crystal & space group & system & method & maximum dynamically screened moment of a d shell in the paramagnetic state [μ_B] & largest equal-time local magnetic moment of any d shell [μ_B] & quasiparticle mass renormalization \\
\hline
PtVMoS$_6$ & Cm & 1 GPa & PBEsol+DMFT & 0.202 & 1.776 & 1.129 \\